Calculated properties

1. Rh(111) (clean surface), reaction Ru(EtCp)2 → Ru(EtCp)* + EtCp* (Ru(EtCp)2 = bis(ethylcyclopentadienyl)ruthenium), surface cell area 0.99 nm²: r2SCAN+rVV10 (remark: crowded by its periodic images; r2SCAN+rVV10's magnetism here may be an artefact) Bader charge on the reacting Rh atom in the transition state 0.07 e, Bader charge on the reacting Ru atom in the transition state 0.50 e